Simulation summary

r2SCAN meta-GGA run on IrFe5Si2 in P-4m2 finished: atomic volume = 11.7 A^3/atom
r2SCAN meta-GGA run on Zr2Se2S in Immm finished: imaginary part of the interband dielectric function at 3 eV = 6.0, imaginary part of the interband dielectric function at 5 eV = 7.1
r2SCAN+rVV10 run on GaNH3F3 in Aem2 finished: conduction-band effective mass along b = 0.52 mₑ, electron mass parallel to the a-axis = 0.54 mₑ, electron mass parallel to the c-axis = 0.54 mₑ
r2SCAN meta-GGA run on BaCu2Al3 in P6/mmm finished: R at λ = 450 nm = 55 %, R at λ = 550 nm = 66 %, R at λ = 633 nm = 65 %, R at λ = 650 nm = 64 %
r2SCAN meta-GGA run on KYb2F7 in Cmmm finished: electron band mass = 42.00 mₑ
r2SCAN+rVV10 run on SnBaSe2F in P4/nmm finished: distance between the nearest tin and selenium atoms = 2.55 angstrom, distance between the nearest barium and fluorine atoms = 2.62 angstrom
r2SCAN+U shifted to the HSE06 gap run on red bronze Mo3KO9 finished: index of refraction along b at a wavelength of 589 nm = 1.35, refractive index for 589 nm light polarised at an angle of 23° to the a-axis = 2.32, refractive index at 589 nm at 25° to the c axis = 3.15
r2SCAN+U+rVV10 shifted to the HSE06 gap run on MoAg2TlCl8 in P-1 finished: calculated absorption edge offset above Eg = 0.14 eV, direct absorption onset at α = 10 μm⁻¹ = 3.14 eV, α at 589 nm (direct transitions only) = 1.0 per μm, maximum theoretical PV efficiency for a 0.5-micrometer-thick absorber (direct absorption only) = 16.4 %
r2SCAN meta-GGA run on RhCoHf2 in Fm-3m finished: density of states at the Fermi level with spin-orbit coupling = 0.47 per eV per atom, E_coh (SOC) = 6.11 eV per atom
r2SCAN+rVV10 shifted to the HSE06 gap run on IrAlBr6 in C2 finished: index of refraction at 589 nm almost perpendicular to the ab-plane = 2.14, refractive index for 589 nm light polarised at an angle of 3° to the a-axis = 2.26, index of refraction along b at a wavelength of 589 nm = 2.26
r2SCAN+U run on Li3CoCO7P in P2_1/m finished: energy above the ground-state hull = 52 meV per atom, density ρ = 2.99 g/cm^3
r2SCAN meta-GGA run on Sn2GaLa5 in I4/mcm finished: magnetic moment per atom = 0.34 μB per atom
r2SCAN meta-GGA run on niobium(IV) diphosphate in Pca2_1 finished: magnetic moment per atom = 0.10 μB per atom
r2SCAN+rVV10 run on BiY2Rb3Se6 in C2/m finished: atomic volume = 30.7 A^3/atom
r2SCAN+rVV10 run on TaBaKS4 in P2_1/m finished: elastic constant C11 = 37.4 GPa, elastic constant C12 = 11.1 GPa, elastic constant C13 = 17.5 GPa, elastic constant C22 = 43.7 GPa, elastic constant C23 = 9.2 GPa, elastic constant C33 = 30.6 GPa
r2SCAN meta-GGA run on LuRu2Si2 in I4/mmm finished: mean interband ε″ (800–2500 nm) = 24